1. LaPtAlSi2(100) surface in No. 107, 13.0 Å thick film: HISS calculated energy band gap 0.0 eV